Task: estimate the EAM (force field) result for the (112̄0) facet of hcp Au (d_slab = 7.1 Å).
Answer: surface energy 1.49 J m⁻²
In experiments on Au (fcc, Fm-3m), the mean surface energy is 1.4 J/m².

Task: estimate the r2SCAN result for the (001) surface of BaHfS3 (Pnma) (13.8 Å film).
Answer: electron affinity (EA) 4.51 eV

Task: estimate the HSE06 result for a lead-for-indium substitution (Pb_In) (site 1 of 3) in indium gallium arsenide In₆GaAs₇ (I4̄m2) (site fraction 1/12).
Answer: computed gap between the highest occupied and lowest unoccupied levels 0.000 eV

Task: estimate the r²SCAN+SOC result for the (101) facet of intermetallic Sc₃Ru₂Au (P4/mmm) (d_slab = 12.3 Å).
Answer: vacuum work function 3.33 eV

Task: estimate the PBEsol result for Au₂Ba₃CaCl₂O₄ (Pm).
Answer: computed bandgap 2.20 eV

Task: estimate the r2SCAN result for the (112̄0) facet of HgInPSe (R3m) (d_slab = 12.6 Å).
Answer: electron affinity (EA) 4.55 eV

Task: estimate the LAK result for a neutral interstitial oxygen atom (Oᵢ) in As₂Ga₃In₃P₄ (Pmm2) (relative to the pure elements, supercell of 24 atoms) (remark: doubtful: it includes the strain energy of another functional's geometry).
Answer: formation enthalpy -1.60 eV

Q: What does HSE06 give for the (010) facet of zirconium nickel silicide Zr₂NiSi₂ (C2/m) (d_slab = 5.8 Å)?
A: The N(E) within ~0.2 eV of EF is 0.557 states/eV per atom.

Task: estimate the WC result for the cadmium tin antimonide CdSnSb₂ (I4̄2d).
Answer: elastic constant C44 23.10 GPa, Poisson's ratio (Voigt–Reuss–Hill average) 0.319, aggregate compressional wave velocity VP 3.416 km/s, vt (polycrystal) 1.762 km/s and Debye temperature from elastic constants 179.8 K

Q: What does r2SCAN give for the (0001) facet of intermetallic MnPt₂Ni₉ (P3̄m1) (d_slab = 18.6 Å)?
A: The total magnetic moment per atom is 0.96 μB/atom.

Q: What does PBEsol give for the (010) facet of As₅Ga₆P (Cm) (d_slab = 11.9 Å)?
A: The surface energy is 0.70 J m⁻².

Task: estimate the r²SCAN+rVV10 result for the (101) facet of intermetallic VCr₂Mn₃ (P4/mmm) (d_slab = 8.0 Å).
Answer: N(E) within ~0.2 eV of EF 0.958 states/eV per atom

Task: estimate the r2SCAN result for a neutral C interstitial in Mo5Cr3N8 (Pmm2) (32-atom cell).
Answer: N(E) within ~0.4 eV of EF 0.485 states/eV per atom

Q: What does PBEsol give for the barium gold tin antimonide BaAu₂SnSb (I4̄m2)?
A: The N(E) within ~0.2 eV of EF is 0.361 states/eV per atom, the Voigt–Reuss–Hill shear modulus is 20.47 GPa, the VRH Young's modulus is 55.91 GPa, the elastic constant C11 is 95.90 GPa, the elastic constant C12 is 51.93 GPa and the elastic constant C13 is 62.10 GPa.

Task: estimate the PBEsol result for Zn3Cd5S8 (Pm).
Answer: electron effective mass 0.13 m_0

Q: What does rev-vdW-DF2 give for the (010) facet of intermetallic VCr₅ (Cmmm) (d_slab = 6.0 Å)?
A: The computed bandgap is 0.00 eV.